DFT results

With MACE-MPA-0 (machine-learned potential), we obtain for Au1 Hf1 Pt2 (space group P4/mmm, #123) a ΔE$_f$ of -0.84 eV/atom. With r²SCAN+rVV10, we obtain for MgSc7Rh2Ag6 (space group I4mm) a ΔE$_f$ of -0.44 eV/atom. Calculations on Y3In3Se5S (space group Cm) with r2SCAN yield a ΔE$_f$ of -1.52 eV/atom. With SCAN, we obtain for Al1 K1 S1 Se1 (space group C2, #5) (remark: doubtful: it includes the strain energy of another functional's geometry) a ΔE$_f$ of -1.40 eV/atom. Calculations on Au10 Mo1 Re1 (space group Imm2, #44) with r2SCAN yield a ΔE$_f$ of 0.31 eV/atom. With r²SCAN+SOC, we obtain for As2 Ca2 Cd1 (space group Cmc2$_1$, #36) (remark: doubtful: it includes the strain energy of another functional's geometry) a ΔE$_f$ of -1.12 eV/atom. Calculations on Co3Ga2 (space group P4/mmm) with PET-OMat-S (machine-learned potential) yield a ΔE$_f$ of -0.18 eV/atom. Calculations on Mo3 Se4 Te2 (space group Cm, #8) with vdW-DF2 yield a ΔE$_f$ of -0.40 eV/atom. With SCAN+rVV10, we obtain for Ca3 O7 Sn2 (space group Cmc2$_1$, #36) (remark: doubtful: it includes the strain energy of another functional's geometry) a ΔE$_f$ of -2.70 eV/atom. Calculations on Ba1 I2 S1 Sr1 (space group P1, #1) with r²SCAN+D3(BJ) yield a ΔE$_f$ of -2.32 eV/atom. With PET-OMat-S (machine-learned potential), we obtain for ordered Ba$_{0.25}$Ca$_{0.75}$MgPH (space group I4mm, #107) a ΔE$_f$ of -0.76 eV/atom. Calculations on SrSc2In3 (space group P4/mmm) with PBEsol yield a ΔE$_f$ of -0.46 eV/atom. Calculations on Al4 Sc1 Y3 (space group P4/mmm, #123) with AM05 (remark: doubtful: it includes the strain energy of another functional's geometry) yield a ΔE$_f$ of -0.43 eV/atom. With r²SCAN+SOC, we obtain for Al3 Cu1 Ru2 (space group P4/mmm, #123) (remark: doubtful: it includes the strain energy of another functional's geometry) a ΔE$_f$ of -0.64 eV/atom. With BLYP, we obtain for Mg1 Mo1 Se4 (space group P2/c, #13) (remark: doubtful: it includes the strain energy of another functional's geometry) a ΔE$_f$ of -0.49 eV/atom. With LDA, we obtain for Bi4 S2 Sb2 Te7 (space group P1, #1) (remark: doubtful: it includes the strain energy of another functional's geometry) a ΔE$_f$ of -0.21 eV/atom.